Calculated properties

Compound; Space group; Functional; Result
Mg2BN2Br; C2/c, monoclinic; r²SCAN; "field gradient Vzz (Mg) -3.65 ×10²¹ V/m²; field gradient's asymmetry (Mg) 0.95; quadrupole coupling size (Mg) 17.6 MHz; highest NQR line (Mg) 4.68 MHz; field gradient Vzz (B) -4.01 ×10²¹ V/m²; field gradient's asymmetry (B) 0.03"
Sr3Cu4Zn2; C2/m; r²SCAN; "elastic constant (C44) 19.6 GPa; elastic constant (C55) 17.9 GPa; elastic constant (C66) 18.7 GPa; elastic constant (C15) -6.3 GPa; elastic constant (C25) -5.4 GPa; elastic constant (C35) -6.6 GPa"